DFT results

Q: What does DFT-r2SCAN give for In$_{4}$AgNi$_{3}$ in Im$\bar{3}$m, #229 (remark: doubtful)?
A: The electronic density of states near the Fermi level (within about 0.4 eV) is 0.423 states/eV per atom.

Task: estimate the WC result for In$_{3}$Fe$_{2}$ in P$\bar{3}$m1, #164 (biaxially strained by +1% in the (0001) plane).
Answer: average volume per atom 19 Å³ per atom

Task: estimate the DFT-r2SCAN result for Ca2ZrSnS6 in P21/c (+0.8% biaxial strain in the (001) plane).
Answer: calculated lowest direct band-gap energy E$_{dir}$ 0.930 eV

Task: estimate the DFT-PBEsol result for Hg$_{3}$Sc$_{2}$Sb$_{4}$ in P$\bar{4}$3m, #215 (+3.6% strain along the [110] axis, no transverse cell relaxation).
Answer: strain-induced change in total energy 7.888 meV atom⁻¹ and uniaxial stress (+ tensile, − compressive) 2.297 GPa

Task: estimate the DFT-r2SCAN result for Nb$_{2}$Hf$_{3}$N$_{5}$ in C2/m, #12.
Answer: average volume per atom 11 Å³ per atom

Task: estimate the rev-vdW-DF2 result for Sn$_{2}$VHfS$_{8}$ in P3m1, #156 (biaxially strained by +0.5% in the (0001) plane).
Answer: calculated E$_{g}$ 0.0 eV

Q: What does DFT-PBEsol give for Al$_{6}$NiCoPt$_{2}$ in Pm, #6 (biaxially strained by +4.5% in the (001) plane)?
A: The electronic density of states near the Fermi level (within about 0.2 eV) is 0.318 states/eV per atom, the strain-induced change in total energy is 48.59 meV atom⁻¹ and the average in-plane stress (σ$_{xx}$ + σ$_{yy}$)/2 (tensile > 0) is 11.06 GPa.

Task: estimate the BEEF-vdW result for Pd$_{3}$MnHf$_{4}$ in P4/mmm, #123 (at the lattice parameters of Ti$_{4}$MnPd$_{3}$).
Answer: electronic density of states near the Fermi level (within about 0.2 eV) 0.745 states/eV per atom

Q: What does DFT-r2SCAN give for Al4GaNP4 in Imm2 (+2% uniaxial strain along [001], other dimensions held)?
A: The directional harmonic mean hole mass ⟨1/m$_{h}$*⟩⁻¹ is 0.438 m₀, the strain-induced change in total energy is 3.231 meV atom⁻¹ and the uniaxial stress (+ tensile, − compressive) is 2.858 GPa.

Task: estimate the PET-MAD-S 1.6 (machine-learned potential) result for MoTi$_{3}$Si$_{4}$ in Pmmm, #47.
Answer: lowest zone-centre optic mode frequency (negative when imaginary) -76.28 cm⁻¹

Task: estimate the DFT-HSE06 result for SnCdAg$_{2}$STe$_{3}$ in Cm, #8 (ordered, space group Cm, 67% unlike pairs).
Answer: average volume per atom 31 Å³ per atom

Q: What does MACE-MPA-0 (machine-learned potential) give for Ta2WCo9 in R3m?
A: The isotropic shear modulus μ (Hill approximation) is 114.1 GPa, the Young's modulus (Voigt–Reuss–Hill average) is 295.9 GPa, the C$_{11}$ is 414.8 GPa, the C$_{12}$ is 174.2 GPa, the C$_{13}$ is 145.7 GPa and the C$_{33}$ is 422.4 GPa.

Q: What does DFT-r2SCAN give for Ag$_{3}$RhBa$_{4}$ in R$\bar{3}$m, #166?
A: The bulk modulus B is 30 GPa.

Q: What does DFT-r2SCAN give for SnInAu$_{8}$Pd$_{2}$ in P$\bar{1}$, #2 (biaxially strained by -1.5% in the (001) plane)?
A: The average volume per atom is 18 Å³ per atom.

Task: estimate the DFT-HSE06 result for AsGaCl$_{6}$ in R$\bar{3}$, #148.
Answer: C$_{33}$ 76.24 GPa, C$_{44}$ 31.75 GPa, Hill-averaged Poisson ratio 0.196, longitudinal wave speed c$_{L}$ in a polycrystal 4.392 km s⁻¹, polycrystalline transverse sound velocity 2.701 km s⁻¹ and elastic Debye temperature θ$_{D}$ 312.6 K

Task: estimate the DFT-r2SCAN result for La3CP in Cmcm.
Answer: average volume per atom 25 Å³ per atom

Task: estimate the DFT-r2SCAN result for Rb$_{4}$HClBr$_{2}$ in P2/m, #10 (remark: doubtful).
Answer: electron effective mass 1.36 m₀

Q: What does DFT-HSE06 give for MgZnHg2Te4 in I-42m (+3% biaxial strain in the (001) plane)?
A: The calculated E$_{g}$ is 1.0 eV.

Task: estimate the DFT-r2SCAN result for TaFeP in Pnma.
Answer: electronic density of states near the Fermi level (within about 0.4 eV) 0.363 states/eV per atom

Q: What does DFT-r2SCAN give for RhAuSe$_{2}$ in P6$_{3}$/mmc, #194?
A: The average volume per atom is 22 Å³ per atom.

Q: What does DFT-HSE06 give for PtPdMnO$_{6}$ in P312, #149?
A: The calculated E$_{g}$ is 2.4 eV.

Q: What does MACE-MPA-0 (machine-learned potential) give for MnPd5Si in P4/mmm?
A: The C$_{44}$ is 65.99 GPa, the Hill-averaged Poisson ratio is 0.318, the longitudinal wave speed c$_{L}$ in a polycrystal is 4.956 km s⁻¹, the polycrystalline transverse sound velocity is 2.562 km s⁻¹ and the elastic Debye temperature θ$_{D}$ is 343.2 K.

Task: estimate the AM05 result for Ga$_{5}$PtZr$_{3}$ in P$\bar{6}$2m, #189.
Answer: calculated E$_{g}$ 0.0 eV

Q: What does DFT-r2SCAN give for Au$_{7}$Mo in P$\bar{6}$m2, #187?
A: The average volume per atom is 17 Å³ per atom.